Computed values

We ran PBEsol on HSE06 geometries on the Y_La–v_O pair in hexagonal lanthana (space group P-3m1) (charge -1, spin 1/2, on the O site with 6 La at a mean 2.73 Å, about C1 symmetry, nucleus: Y with 6 O at 2.22 to 3.05 Å, part of the defect, 5.19 Å from the atom with the most spin) (remark: this charge is never the stable one; the defect's images may have set the spin's place; the isotropic part lacks core polarization) and found that its ⁸⁹Y isotropic hyperfine coupling constant is -2.36 MHz and its Y-89 axial HFCC b (A∥ = a_iso + 2b) is -0.98 MHz. We ran PBEsol on HSE06 geometries on the Zr_Y–O_i pair in bixbyite yttria (charge 0, spin 1/2, on the Y site with 6 O at a mean 2.28 Å, about C1 symmetry, nucleus: Y with 6 O at 2.25 to 2.30 Å, 4.15 Å from the atom with the most spin) (remark: this charge is never the stable one; the isotropic part lacks core polarization) and found that its ⁸⁹Y isotropic hyperfine coupling constant is -3.23 MHz and its Y-89 axial HFCC b (A∥ = a_iso + 2b) is -1.77 MHz.